Simulation summary

Q: What does r2SCAN with spin-orbit coupling give for PdTl2 [I4/mcm]?
A: The E_inv (r2SCAN, negative for inverted bands) is -1.05 eV.

Task: estimate the r2SCAN with spin-orbit coupling result for Na2PdH2 [I4/mmm].
Answer: E_inv (r2SCAN, negative for inverted bands) 0.77 eV

Task: estimate the r2SCAN with spin-orbit coupling result for SrMgBi2 [I4/mmm].
Answer: E_inv (r2SCAN, negative for inverted bands) 0.47 eV